Relaxed structures from a DFT study of a vacancy of As next to interstitial H in AlAs (F-43m)

They can include metastable forms, forms that only their symmetry keeps from distorting, and reference structures, such as a clean host or a free molecule. Many lattices were held, and may come from another functional. Learned potentials proposed many of the starting structures, and made any amorphous part.

A supercell with the defect (32 Al, 31 As and 1 H atoms), relaxed in r2SCAN:
64
Lattice="0 0 11.3573 0 11.3574 0 -11.3574 0 0" pbc="T T T"
Al -8.485 2.838 0.002
Al -0.008 11.352 0.013
Al -11.317 5.656 0.059
As -9.938 1.431 1.409
As -4.256 1.432 1.407
As -7.057 4.287 1.386
As -1.435 4.257 1.44
As -9.926 7.115 1.448
As -4.264 7.111 1.421
As -1.453 9.933 1.415
As -7.084 9.959 1.407
Al -8.523 0.012 2.828
Al -0.008 2.826 2.845
Al -8.494 5.676 2.824
Al -5.671 8.55 2.847
Al -5.664 2.894 2.863
Al -2.86 5.679 2.861
Al -0.064 8.513 2.87
Al -2.863 11.33 2.867
As -7.084 1.432 4.239
As -9.914 4.25 4.233
As -7.139 7.152 4.231
As -9.988 9.962 4.235
As -1.454 1.424 4.263
As -1.487 7.073 4.337
As -4.221 9.855 4.341
As -4.303 4.381 4.368
Al -8.572 8.548 5.649
Al -5.671 11.35 5.646
Al -8.49 2.854 5.67
Al -2.86 2.864 5.683
Al -11.333 5.655 5.665
Al -0.065 11.327 5.684
Al -5.681 5.988 5.804
Al -3.016 8.257 5.939
As -7.139 9.965 7.044
As -9.926 1.392 7.082
As -4.264 1.419 7.086
As -1.323 4.176 7.081
As -7.069 4.336 7.082
As -9.948 7.103 7.093
As -1.488 9.859 7.123
H -2.931 6.875 7.32
Al -5.681 8.394 8.21
Al -8.494 0.015 8.52
Al -11.317 2.781 8.54
Al -5.644 2.893 8.482
Al -8.536 5.673 8.524
Al -2.561 5.711 8.485
Al -11.333 8.531 8.541
Al -2.86 11.336 8.517
As -4.193 4.367 9.829
As -4.302 9.83 9.816
As -1.435 1.399 9.939
As -7.057 1.453 9.91
As -7.068 7.114 9.862
As -9.914 9.964 9.946
As -9.93 4.241 9.956
As -1.323 7.116 10.02
Al -2.839 2.874 11.322
Al -5.644 5.714 11.303
Al -8.49 8.527 11.343
Al -2.86 8.513 11.333
Al -5.664 11.334 11.303

A supercell with the defect (32 Al, 31 As and 1 H atoms), relaxed in PBEsol:
64
Lattice="0 0 11.3573 0 11.3574 0 -11.3574 0 0" pbc="T T T"
Al -0.022 0.01 0.007
Al -8.494 2.827 0.012
Al -0.011 5.664 0.038
Al -8.483 8.527 0.004
As -9.939 1.42 1.419
As -4.278 1.42 1.419
As -7.053 4.263 1.404
As -1.47 4.263 1.444
As -9.916 7.099 1.419
As -4.261 7.099 1.419
As -7.053 9.935 1.434
As -1.469 9.936 1.394
Al -8.494 0.013 2.826
Al -0.021 2.832 2.829
Al -8.482 5.671 2.834
Al -0.011 8.535 2.799
Al -5.648 2.914 2.913
Al -2.897 5.67 2.889
Al -5.663 8.5 2.881
Al -2.862 11.321 2.875
As -9.903 4.226 4.224
As -1.369 7.056 4.232
As -9.977 9.978 4.219
As -7.053 1.406 4.262
As -1.469 1.445 4.261
As -7.121 7.114 4.286
As -4.2 9.806 4.391
As -4.364 4.457 4.456
Al -8.566 8.56 5.637
Al -0.011 0.04 5.662
Al -8.483 2.835 5.669
Al -2.896 2.89 5.668
Al -11.291 5.655 5.653
Al -5.663 11.315 5.697
Al -2.66 8.385 5.811
Al -5.733 6.057 6.055
As -9.916 1.42 7.098
As -4.261 1.421 7.097
As -1.369 4.234 7.053
As -7.121 4.288 7.112
As -9.922 7.099 7.098
H -2.903 7.099 7.097
As -7.121 9.911 7.082
As -1.369 9.964 7.141
Al -5.734 8.141 8.139
Al -2.66 5.814 8.383
Al -8.483 0.006 8.526
Al -0.011 2.801 8.533
Al -5.663 2.884 8.498
Al -11.291 8.543 8.541
Al -2.896 11.307 8.527
Al -8.567 5.638 8.559
As -4.364 9.741 9.739
As -4.2 4.393 9.803
As -7.053 1.436 9.933
As -1.47 1.395 9.933
As -7.121 7.084 9.909
As -9.978 4.219 9.977
As -1.369 7.143 9.963
As -9.903 9.972 9.971
Al -2.863 2.877 11.319
Al -5.663 5.699 11.313
Al -2.896 8.529 11.306
Al -5.648 11.284 11.282

A supercell with the defect (32 Al, 31 As and 1 H atoms), relaxed in RPBE:
64
Lattice="0 0 11.3573 0 11.3574 0 -11.3574 0 0" pbc="T T T"
Al -0.023 0.01 0.008
Al -8.492 2.827 0.012
Al -0.012 5.663 0.038
Al -8.481 8.528 0.003
As -9.939 1.42 1.419
As -4.278 1.42 1.419
As -7.051 4.263 1.404
As -1.471 4.263 1.444
As -9.915 7.099 1.419
As -4.261 7.099 1.419
As -7.051 9.935 1.433
As -1.472 9.935 1.394
Al -8.493 0.013 2.826
Al -0.022 2.831 2.829
Al -8.481 5.67 2.835
Al -0.012 8.535 2.799
Al -5.644 2.917 2.916
Al -2.896 5.67 2.89
Al -5.663 8.499 2.882
Al -2.865 11.319 2.878
As -9.903 4.225 4.224
As -1.372 7.058 4.234
As -9.977 9.978 4.218
As -7.051 1.406 4.262
As -1.472 1.445 4.261
As -7.117 7.112 4.289
As -4.201 9.801 4.395
As -4.364 4.464 4.461
Al -8.565 8.56 5.637
Al -0.012 0.04 5.661
Al -8.481 2.836 5.669
Al -2.897 2.892 5.668
Al -11.291 5.656 5.652
Al -5.663 11.314 5.698
Al -2.67 8.375 5.822
Al -5.725 6.071 6.068
As -9.915 1.42 7.098
As -4.261 1.421 7.098
As -1.37 4.236 7.055
As -7.117 4.291 7.11
As -9.922 7.099 7.098
H -2.918 7.099 7.098
As -7.117 9.908 7.084
As -1.372 9.963 7.139
Al -5.725 8.128 8.126
Al -2.667 5.823 8.373
Al -8.481 0.005 8.526
Al -0.012 2.801 8.534
Al -5.663 2.885 8.497
Al -11.291 8.544 8.541
Al -2.896 11.307 8.527
Al -8.565 5.638 8.559
As -4.364 9.735 9.733
As -4.2 4.398 9.799
As -7.051 1.435 9.933
As -1.472 1.396 9.934
As -7.117 7.087 9.905
As -9.976 4.219 9.977
As -1.37 7.142 9.961
As -9.903 9.973 9.971
Al -2.866 2.88 11.317
Al -5.663 5.7 11.312
Al -2.896 8.529 11.304
Al -5.644 11.281 11.279
